First-principles data

Q: What does r2SCAN with HSE06 band edges give for Mg vacancy in Mg2CdO3 (P-3m1) (in the growth that favours it most)?
A: The formation energy (E_F = E_g/2) is 2.86 eV.

Q: What does r2SCAN with HSE06 band edges give for interstitial N in Ta3N5 (Cmcm) (in equilibrium with the phases into which the crystal would decompose)?
A: The formation energy (E_F = E_g/2) is 3.07 eV.

Task: estimate the r2SCAN with HSE06 band edges result for an oxygen self-interstitial in tetragonal ordered Hf0.75Ti0.25O2 (I-42m, tetragonal) (growth conditions most conducive to defect formation).
Answer: formation energy (E_F = E_g/2) 2.56 eV

Q: What does r2SCAN+rVV10 with HSE06 band edges give for Cl on Te's site in ZnTe (F-43m) (in the growth that favours it most) (remark: further charges may be stable)?
A: The formation energy (E_F = E_g/2) is 1.16 eV.